amorphous Si₃N₄ with 4.3 NH₂ and 4.3 NH per nm², with adsorbed HfI₄ (coverage 0.86 per nm², reacted: split into HfI3 (on N) and I (on Si), 1 Hf-I bond opened) was studied in r²SCAN+rVV10 (remark: not checked against measurements; one small patch, and a learned potential made the glass; the surface is metastable, as it has a lower form; other products may be lower), where its reactive adsorption energy from the gas (negative if exothermic) equals -2.18 eV.

A Wᵢ center in c-BP (each chemical potential set to the energy per atom of the pure element) was studied in hybrid DFT (HSE06) (remark: a lower state may be missing; a hybrid suits this metal reservoir poorly; not checked against measurements), where its formation energy with Fermi level in mid gap equals 7.09 eV, its most stable charge with Fermi level in mid gap equals 0.00 e, its formation energy with Fermi level at valence band top (charge +2) equals 6.09 eV, its formation energy with Fermi level at valence band top (charge +1) equals 6.34 eV and its formation energy with Fermi level at valence band top (charge 0) equals 7.09 eV.